| crystal | symmetry | method | result |
|---|---|---|---|
| MgSnN2 | R-3m | the relaxation of a second structure type (r2SCAN) | DFT band gap change on transformation to the chalcopyrite structure -0.98 eV; ΔV/V0 (original phase → chalcopyrite) 24.5 % |
| Pt3CaP2F2 | C2/m, No. 12 | r2SCAN | density 9.47 g/cm3; energy above the convex hull of competing phases 96 meV/atom; energy of cohesion 5.30 eV per atom; electronic density of states at the Fermi level N(EF) 0.21 per eV per atom |